Task: estimate the DFT (PBEsol) result for CsGeSbBr6 [P312].
Answer: heat of formation -1.02 eV per atom

Q: What does HSE06+D3 give for a free-standing 2D crystal of Sn3MgO4 [C2/m] (thickness of 2 layers)?
A: The cleaving energy is 0.36 J/m2.

Task: estimate the r2SCAN+rVV10 result for the SnMgSr(010) surface [Pnma] (thickness t = 9.7 Å).
Answer: ionization potential 3.22 eV

Task: estimate the DFT (r2SCAN) result for a neutral rhodium antisite on the nickel site in Ga2NiRhLa [P4/nmm] (periodic cell with 30 atoms).
Answer: mean outward NN displacement Δr around the defect 0.098 Å and maximum change in position of a host atom 0.130 Å

Q: What does rVV10 give for a free-standing 2D crystal of SnV2HfS8 [Pm] (thickness of 2 layers)?
A: The density of states within about 0.2 eV of the Fermi energy is 0.433 states/eV per atom, the near-E_F spin polarization is 83.35 % and the largest local magnetic moment (spin contribution) is 1.023 μB.

Task: estimate the MACE-MPA-0 (machine-learned potential) result for the Nb3AsP2(010) surface [Fdd2] (thickness t = 14.3 Å).
Answer: surface energy per unit area 1.71 J/m2

Task: estimate the PBEsol+DMFT result for the CrWB2(110) surface [I41md] (thickness t = 4.3 Å).
Answer: calculated bandgap energy 0.00 eV

Q: What does DFT (r2SCAN) give for a neutral missing manganese atom in Mn2Ti [Fd-3m] (24-atom cell, Mn-rich growth conditions) (remark: doubtful)?
A: The ΔE_f is 2.20 eV.

Task: estimate the DFT (r2SCAN) result for the Al3NiCo3(11-20) surface [R3m] (thickness t = 6.6 Å).
Answer: density of states within about 0.2 eV of the Fermi energy 0.641 states/eV per atom, near-E_F spin polarization -32.55 % and largest local magnetic moment (spin contribution) 1.939 μB

Q: What does hybrid DFT (HSE06) give for the Co2La6N(110) surface [C2/m] (thickness t = 11.2 Å)?
A: The calculated bandgap energy is 0.00 eV.

Task: estimate the DFT (r2SCAN) result for AlGa5P2Sb4 [P1].
Answer: unit-cell parameter a 5.906 Å, lattice parameter b 5.920 Å and length of lattice vector c 9.301 Å

Task: estimate the DFT-LDA result for a phosphorus atom occupying an arsenic lattice site in ZrYAs [P4/nmm] (site fraction 1/8) (remark: doubtful: it includes the strain energy of another functional's geometry).
Answer: substitution energy E_sub -0.19 eV

Q: What does DFT (PBEsol) give for the (010) surface of HNiOCl [R3m] (6.5 Å film)?
A: The ionization potential is 5.96 eV.

Task: estimate the DFT (PBEsol) result for a neutral Te vacancy (site 4 of 8) in Hg5Zn3Te8 [P1] (32-atom cell, from the pure elements).
Answer: ΔE_f 1.53 eV

Task: estimate the hybrid DFT (HSE06) result for a neutral missing sodium atom (site 2 of 2) in TlLaNa2I6 [R3] (periodic cell with 30 atoms).
Answer: calculated largest E_g near the Fermi energy 3.147 eV, calculated energy gap between occupied and unoccupied states 0.391 eV, total spin moment per cell 1 μB and largest local magnetic moment (spin contribution) 0.224 μB

Q: What does optB88-vdW give for a neutral Pt vacancy (site 2 of 2) in MgScPt4Si2 [Amm2] (24-atom cell)?
A: The density of states within about 0.4 eV of the Fermi energy is 0.358 states/eV per atom.

Q: What does r2SCAN+rVV10 give for an antimony atom occupying a manganese lattice site in SnMnLi2Se4 [I-4] (site fraction 1/4) (remark: doubtful: the moment doesn't fit the electron count, so bands are partly filled on this k-mesh)?
A: The calculated largest E_g near the Fermi energy is 0.900 eV and the calculated energy gap between occupied and unoccupied states is 0.000 eV.
Measurements on undoped SnMnLi2Se4 (orthorhombic) find a band gap of 2.03 eV.

Task: estimate the DFT (r2SCAN) result for the Ti3Sc(001) surface [Cmcm] (thickness t = 7.0 Å).
Answer: surface energy per unit area 1.90 J/m2

Task: estimate the r2SCAN+D3(BJ)-ATM result for ZnZrSc4 [P4/mmm].
Answer: atomic volume 22.3 A^3/atom

Task: estimate the DFT (PBEsol) result for Pt2ScLa [P4/mmm].
Answer: density of states within about 0.4 eV of the Fermi energy 0.788 states/eV per atom

Q: What does DFT (r2SCAN) give for a tungsten atom occupying a gold lattice site in beta-AuTi3 [Pm-3n] (site fraction 1/8)?
A: The substitution energy E_sub is 1.93 eV.

Task: estimate the DFT (r2SCAN) result for a nickel atom occupying a vanadium lattice site in VSrO2H [P4/mmm] (site fraction 1/8).
Answer: substitution energy E_sub 2.37 eV

Task: estimate the WC result for the CoLa4Te2(100) surface [I4/mmm] (thickness t = 12.1 Å).
Answer: density of states within about 0.2 eV of the Fermi energy 1.055 states/eV per atom

Q: What does HISS give for a tin atom occupying a silicon lattice site in hexagonal WSi2 (dopant: Sn, 5.56%)?
A: The calculated largest E_g near the Fermi energy is 0.408 eV and the calculated energy gap between occupied and unoccupied states is 0.408 eV.
Experimentally, WSi2 (hexagonal, P6222) has a band gap of 0.4 eV (film, from temperature dependence of resistivity, resistivity versus temperature).

Task: estimate the DFT-LDA result for the SnNi2Ti2(100) surface [P42/mnm] (thickness t = 13.5 Å) (remark: doubtful: it includes the strain energy of another functional's geometry).
Answer: surface energy per unit area 2.24 J/m2

Q: What does r2SCAN0 give for CuCrBa4F12 [C2/m]?
A: The net magnetization is 0.17 μB per atom.

Q: What does DFT (r2SCAN) give for a calcium atom occupying a lithium lattice site in LiNbO3-type TaLiO3 (site fraction 1/8) (remark: doubtful)?
A: The total spin moment per cell is 0.214 μB and the largest local magnetic moment (spin contribution) is 0.048 μB.

Task: estimate the r2SCAN+SOC result for an antimony atom occupying a germanium lattice site (site 2 of 8) in Ni5Co3Ge8 [Pm] (site fraction 1/16).
Answer: density of states within about 0.4 eV of the Fermi energy 0.355 states/eV per atom

Q: What does DFT-LDA give for a bismuth atom occupying a technetium lattice site in TcSrO3 [C2/m] (site fraction 1/6) (remark: doubtful: it includes the strain energy of another functional's geometry)?
A: The substitution energy E_sub is 4.02 eV.

Task: estimate the DFT (r2SCAN) result for a sulfur atom occupying a bromine lattice site (next to 1 Li) in SnLiBr3 [P-1] (site fraction 1/18) (remark: doubtful: a label or description may not fit the structure that was computed).
Answer: average distance from the impurity site to its closest neighbour 2.447 Å

Task: estimate the DFT (PBEsol) result for the Al4Ni2HfY(010) surface [Amm2] (thickness t = 6.1 Å).
Answer: density of states within about 0.2 eV of the Fermi energy 0.782 states/eV per atom

Task: estimate the DFT-LDA result for W substituting for Zr in ZrZn3 [P63/mmc] (1 in 6).
Answer: density of states within about 0.4 eV of the Fermi energy 0.415 states/eV per atom